Computed values

compound	space group	theory	result
Ag-Au-Ga compound Ag4Au7Ga	P-1, no. 2	r2SCAN	Fermi-level DOS projected onto Ag 4d orbitals (per eV per Ag atom) 0.040; Fermi-level DOS projected onto Au 5d orbitals (per eV per Au atom) 0.072; Fermi-level DOS projected onto Ga 4s orbitals (per eV per Ga atom) 0.070; Fermi-level DOS projected onto Ga 4p orbitals (per eV per Ga atom) 0.40
lanthanum iridium telluride (La6Ir3Te)	P2_1/m, no. 11	r2SCAN	Fermi-level DOS projected onto La 5d orbitals (per eV per La atom) 0.72; Fermi-level DOS projected onto La 4f orbitals (per eV per La atom) 0.068; Fermi-level DOS projected onto Ir 5d orbitals (per eV per Ir atom) 0.099; Fermi-level DOS projected onto Te 5s orbitals (per eV per Te atom) 0.015; Fermi-level DOS projected onto Te 5p orbitals (per eV per Te atom) 0.078
Ba-Pd-Ga compound Ba2PdGa7	P-4m2, no. 115	r2SCAN	Fermi-level DOS projected onto Ba 5d orbitals (per eV per Ba atom) 0.55; Fermi-level DOS projected onto Pd 4d orbitals (per eV per Pd atom) 0.32; Fermi-level DOS projected onto Ga 4s orbitals (per eV per Ga atom) 0.050; Fermi-level DOS projected onto Ga 4p orbitals (per eV per Ga atom) 0.37
manganese ruthenium arsenide (MnRuAs2)	Pmn2_1, no. 31	r2SCAN	Fermi-level DOS projected onto Mn 3d orbitals (per eV per Mn atom) 0.41; Fermi-level DOS projected onto Ru 4d orbitals (per eV per Ru atom) 0.76; Fermi-level DOS projected onto As 4s orbitals (per eV per As atom) 0.062; Fermi-level DOS projected onto As 4p orbitals (per eV per As atom) 0.24
barium strontium copper phosphide (BaSrCu2P2)	P-3m1, no. 164	r2SCAN	Fermi-level DOS projected onto Ba 5d orbitals (per eV per Ba atom) 0.32; Fermi-level DOS projected onto Sr 4d orbitals (per eV per Sr atom) 0.080; Fermi-level DOS projected onto Cu 3d orbitals (per eV per Cu atom) 0.039; Fermi-level DOS projected onto P 3p orbitals (per eV per P atom) 0.082
Ta-Rh-Ir-Pd compound TaRhIrPd	Pmmm, no. 47	r2SCAN	Fermi-level DOS projected onto Ta 5d orbitals (per eV per Ta atom) 0.19; Fermi-level DOS projected onto Rh 4d orbitals (per eV per Rh atom) 1.10; Fermi-level DOS projected onto Ir 5d orbitals (per eV per Ir atom) 0.90; Fermi-level DOS projected onto Pd 4d orbitals (per eV per Pd atom) 0.66
InRh5S8	F-43m	r2SCAN	Fermi-level DOS projected onto In 5s orbitals (per eV per In atom) 0.003; Fermi-level DOS projected onto In 5p orbitals (per eV per In atom) 0.024; Fermi-level DOS projected onto Rh 4d orbitals (per eV per Rh atom) 0.18; Fermi-level DOS projected onto S 3p orbitals (per eV per S atom) 0.063
W2VSe4S2	P3m1, no. 156	r²SCAN+rVV10	Fermi-level DOS projected onto V 3d orbitals (per eV per V atom) 0.40; Fermi-level DOS projected onto W 5d orbitals (per eV per W atom) 0.18; Fermi-level DOS projected onto Se 4p orbitals (per eV per Se atom) 0.033; Fermi-level DOS projected onto S 3p orbitals (per eV per S atom) 0.028
Ta-Mo-Ir compound TaMoIr6	P4/mmm, no. 123	r2SCAN	Fermi-level DOS projected onto Ta 5d orbitals (per eV per Ta atom) 0.35; Fermi-level DOS projected onto Mo 4d orbitals (per eV per Mo atom) 0.92; Fermi-level DOS projected onto Ir 5d orbitals (per eV per Ir atom) 0.39
Co3Rh	P63/mmc	r2SCAN	Fermi-level DOS projected onto Co 3d orbitals (per eV per Co atom) 0.68; Fermi-level DOS projected onto Rh 4d orbitals (per eV per Rh atom) 0.42
YbCo4P12	Im-3	r2SCAN	Fermi-level DOS projected onto Yb 5d orbitals (per eV per Yb atom) 0.31; Fermi-level DOS projected onto Yb 4f orbitals (per eV per Yb atom) 0.22; Fermi-level DOS projected onto Co 3d orbitals (per eV per Co atom) 0.84; Fermi-level DOS projected onto P 3p orbitals (per eV per P atom) 0.22
yttrium iron germanide (YFe3Ge2)	C2/m, no. 12	r2SCAN	Fermi-level DOS projected onto Y 4d orbitals (per eV per Y atom) 0.43; Fermi-level DOS projected onto Fe 3d orbitals (per eV per Fe atom) 0.37; Fermi-level DOS projected onto Ge 4s orbitals (per eV per Ge atom) 0.018; Fermi-level DOS projected onto Ge 4p orbitals (per eV per Ge atom) 0.21
samarium palladium silicide (Sm4Pd4Si3)	C2/c, no. 15	r2SCAN	Fermi-level DOS projected onto Sm 5d orbitals (per eV per Sm atom) 0.76; Fermi-level DOS projected onto Pd 4d orbitals (per eV per Pd atom) 0.18; Fermi-level DOS projected onto Si 3p orbitals (per eV per Si atom) 0.33
strontium magnesium rhodium oxide (Sr3MgRh2O9)	P-3m1, no. 164	r2SCAN	Fermi-level DOS projected onto Sr 4d orbitals (per eV per Sr atom) 0.034; Fermi-level DOS projected onto Rh 4d orbitals (per eV per Rh atom) 0.70; Fermi-level DOS projected onto O 2p orbitals (per eV per O atom) 0.18
V-W compound V11W2	R-3m, no. 166	r2SCAN	Fermi-level DOS projected onto V 3d orbitals (per eV per V atom) 0.56; Fermi-level DOS projected onto W 5d orbitals (per eV per W atom) 0.23
La3SiTe2	Immm, no. 71	r²SCAN+rVV10	Fermi-level DOS projected onto La 5d orbitals (per eV per La atom) 0.55; Fermi-level DOS projected onto La 4f orbitals (per eV per La atom) 0.079; Fermi-level DOS projected onto Si 3p orbitals (per eV per Si atom) 0.14; Fermi-level DOS projected onto Te 5s orbitals (per eV per Te atom) 0.002; Fermi-level DOS projected onto Te 5p orbitals (per eV per Te atom) 0.056